DFT results

CaTi$_{2}$O$_{5}$ (space group Pbam) (calculated at 300 K) was studied in DFT (r2SCAN), where its phonon frequency at 50% of cumulative κ$_{lat}$ (grain size 100 nm) equals 91 1/cm and its phonon frequency at 90% of cumulative κ$_{lat}$ (grain size 100 nm) equals 340 1/cm. Zr$_{3}$GeN (space group Cmcm) was studied in DFT (r2SCAN), where its ħω_p equals 3.2 eV, its r.m.s. band velocity at the Fermi level equals 0.39 ×10⁶ m/s, its sum of the spin-up and spin-down DOS at the Fermi energy equals 0.45 per eV per atom, its electron-phonon coupling strength equals 0.37, its electron-phonon coupling parameter for transport equals 0.36 and its λ$_{tr}$-weighted median phonon energy equals 22 meV. HgZn(SeCN)4 (space group I-4) was studied in DFT (r2SCAN) (remark: without LO-TO splitting), where its highest Γ-point phonon frequency equals 2212 1/cm. Within r2SCAN with spin–orbit coupling, holes in La$_{2}$ScSbO$_{7}$ (space group Imma) is found to have a thermopower at 600 K for a doping level of 1e+18 cm⁻³ of 671 μV/K, a thermopower at 600 K for a doping level of 1e+19 cm⁻³ of 473 μV/K, a thermopower at 600 K for a doping level of 1e+20 cm⁻³ of 280 μV/K and a thermopower at 600 K for a doping level of 1e+21 cm⁻³ of 115 μV/K. Within HSE06 with spin–orbit coupling, holes in Sr3SiO5 (space group I4/mcm) is found to have a thermopower at 600 K for a doping level of 1e+18 cm⁻³ of 828 μV/K, a thermopower at 600 K for a doping level of 1e+19 cm⁻³ of 630 μV/K, a thermopower at 600 K for a doping level of 1e+20 cm⁻³ of 431 μV/K and a thermopower at 600 K for a doping level of 1e+21 cm⁻³ of 233 μV/K. Ba$_{4}$Bi$_{2}$O (space group P2$_{1}$/m) was studied in r2SCAN with spin–orbit coupling (remark: The undoped crystal's own electrons and holes change the coefficient by 10 μV/K or more up to 10¹⁸ per cm³ at 600 K and up to 10¹⁹ at 900 K, and the second set's often at heavier doping and lower temperature too. Those values hang on the gap, and on giving electrons and holes the same relaxation time. r2SCAN usually makes a gap too narrow. HSE06 gives these bands a gap of 0.61 eV), where its undoped Seebeck coefficient along the third-best conducting direction at 300 K equals -963 μV/K, its undoped Seebeck coefficient along the third-best conducting direction at 600 K equals -479 μV/K and its undoped Seebeck coefficient along the third-best conducting direction at 900 K equals -305 μV/K. Nb2FePtSn2 (space group I-42d) was studied in DFT (r2SCAN) (remark: without LO-TO splitting), where its highest Γ-point phonon frequency equals 273 1/cm. MnFeP$_{4}$O$_{12}$ (space group C2/c) was studied in r2SCAN+U, where its highest phonon frequency ω$_{max}$ equals 1364 1/cm, its highest zone-centre LO frequency equals 1351 1/cm, its ⟨ω$_{ph}$⟩ equals 515 1/cm, its Debye temperature from the mean phonon frequency equals 988 K, its largest phonon band gap equals 105 1/cm and its ZPE equals 95.8 meV/atom. Cs3GeF7 (space group P4/mbm) was studied in DFT (r2SCAN), where its frequency of the highest polar LO mode equals 620 1/cm. MgCd$_{3}$Te$_{4}$ (space group Amm2) was studied in r2SCAN and r2SCAN+rVV10, where its electronic contribution to the dielectric constant equals 6.71, its ionic dielectric constant ε$_{ion}$ equals 2.78, its refractive index equals 2.59, its n$_{max}$ − n$_{min}$ equals 0.004, its reflectance in the transparent region below the gap equals 0.196 and its electronic polarizability α$_{e}$ equals 42.9 Å³ per formula unit. Electrons in Ba3In2P4 (space group C2/c) was studied in r2SCAN with spin–orbit coupling, where its highest power factor normalised by the relaxation time at 300 K equals 19 ×10¹⁰ W/(m K² s), its highest power factor normalised by the relaxation time at 600 K equals 35 ×10¹⁰ W/(m K² s) and its highest power factor normalised by the relaxation time at 900 K equals 43 ×10¹⁰ W/(m K² s). CaYGa$_{3}$O$_{7}$ (space group Cmm2) was studied in DFT (r2SCAN), where its largest electronic linear electro-optic coefficient r^el equals 0.18 pm/V.